DFT results

[DFT (r2SCAN)] TaRh6Sb (P4/mmm): volume = 15 Å3/atom
[r2SCAN+D4] As2Te3 (P21/c), (010) surface: surface energy per unit area = 0.2 J m-2